Calculated properties

Calculations on the initial uptake of bis(cyclopentadienyl)dimethylhafnium after the inhibitor (dimethylamino)trimethylsilane (100 Pa; a full layer wherever it stays) on W(110) (bare) against a-Si3N4 terminated by NH2 at 4.3 per nm² and NH at 4.3 per nm² (precursor partial pressure 10 Pa) with transition-state theory on r2SCAN+rVV10 (no better than guessing on published processes) (remark: this method missed its lab check on sticking probabilities; first steps on ideal surfaces, not a film's selectivity; one patch of a glass that a learned potential made; the limits are for a further step that takes 1 s or no time; the slab has a lower form; this approach missed its lab check on selectivity; uptake on W(110) is rough) yield a minimum log10 ratio of the uptake rate on W(110) to that on Si3N4 at 350 °C of -11.1 and a log10(uptake rate on W(110) / uptake rate on Si3N4) at 350 °C, upper limit of -9.6.